Q: What does DFT-PBEsol give for Sr$_3$V$_2$O$_8$ in R-3m (+2% biaxial strain in (10-10), no Poisson relaxation) (remark: doubtful)?
A: The conduction-band effective mass is 2.00 mₑ.